Simulation summary

Q: What does MACE-MPA-0+D3(BJ) (machine-learned potential) give for tetragonal TiSnPb2O6 in P4/mmm (remark: without LO-TO splitting)?
A: The highest phonon wavenumber at q = 0 (without LO–TO splitting) is 728 cm⁻¹.

Q: What does EAM (force field) give for dhcp aluminum in P63/mmc ((0001) biaxial strain, ε = +1%)?
A: The lowest zone-centre optic mode frequency (negative when imaginary) is 57.51 cm⁻¹.

Task: estimate the PBE0@PBE result for an atomically thin sheet of MoWS4 (biaxial in-plane strain ε = -0.5%).
Answer: computed min. direct gap 3.058 eV

Q: What does r²SCAN give for MgSn5O6 in Cm?
A: The hole effective mass (harmonic mean over directions) is 0.784 m₀.

Q: What does SevenNet-l3i5+D3(BJ) (machine-learned potential) give for MgZn5O6 in P31m (-1.5% biaxial strain in the (0001) plane)?
A: The E_strained − E_unstrained is 3.479 meV atom⁻¹ and the average in-plane normal stress (+ tensile, − compressive) is -3.105 GPa.

Q: What does GGA-PBE give for tetragonal AlIn2P3 in I-4m2 (cell parameters taken from In2AlAs3)?
A: The average nearest-neighbor distance ⟨dNN⟩ is 2.586 Å and the ⟨dNN⟩ (P site, 4-fold coordination) is 2.613 Å.

Task: estimate the PBE+D4 result for Ga3Al2Sb5 in R3m.
Answer: electron effective mass 0.03 m₀

Task: estimate the r2SCAN+D3(BJ)-ATM result for hexagonal InS (indium monosulfide) in P63mc.
Answer: lowest zone-centre optic mode frequency (negative when imaginary) 13.15 cm⁻¹